First-principles data

Task: estimate the r²SCAN result for AuSn2 in No. 58 ((010) plane strained biaxially by +1.5%).
Answer: maximum distance from Au to its first-shell neighbors 2.773 Å and perpendicular strain ε⊥ along the (010) normal -1.514 %

Task: estimate the r2SCAN+D3(BJ) result for MgAu2F8 in C2/m (-1.5% biaxial strain in the (001) plane).
Answer: maximum distance from Au to its first-shell neighbors 1.944 Å and perpendicular strain ε⊥ along the (001) normal 0.841 %

Task: estimate the HSE06 result for BaAu2P4 in Fddd (+1% biaxial strain in the (010) plane).
Answer: maximum distance from Au to its first-shell neighbors 2.367 Å and perpendicular strain ε⊥ along the (010) normal -1.228 %

Task: estimate the r²SCAN result for η-AuSn4 in No. 68.
Answer: maximum distance from Au to its first-shell neighbors 2.902 Å

Task: estimate the r²SCAN result for ordered Cs1.5K0.5AuAs0.5P0.5 in No. 6 ((001) plane strained biaxially by -2%).
Answer: maximum distance from Au to its first-shell neighbors 2.510 Å and perpendicular strain ε⊥ along the (001) normal 2.627 %

Q: What does r²SCAN give for SrLaAuSTe2 in No. 63 ((001) plane strained biaxially by -1.6%)?
A: The maximum distance from Au to its first-shell neighbors is 2.758 Å and the perpendicular strain ε⊥ along the (001) normal is 1.085 %.

Q: What does r²SCAN give for La2Ag3AuSi4 in No. 21?
A: The maximum distance from Au to its first-shell neighbors is 2.595 Å.

Task: estimate the r²SCAN result for Rb4AuI3 in Cmmm.
Answer: maximum distance from Au to its first-shell neighbors 3.591 Å

Task: estimate the r²SCAN result for RbKAuAs in No. 40.
Answer: maximum distance from Au to its first-shell neighbors 2.504 Å

Q: What does r²SCAN give for Cs2AuAs in No. 63 ((001) plane strained biaxially by -0.75%)?
A: The maximum distance from Au to its first-shell neighbors is 2.500 Å and the perpendicular strain ε⊥ along the (001) normal is 0.821 %.

Task: estimate the r²SCAN result for NbAu5 in No. 65.
Answer: maximum distance from Au to its first-shell neighbors 3.028 Å

Q: What does r²SCAN give for CsKAuP in No. 11 (at a pressure of 2 GPa)?
A: The maximum distance from Au to its first-shell neighbors is 2.398 Å and the relative change in volume ΔV/V0 is -7.468 %.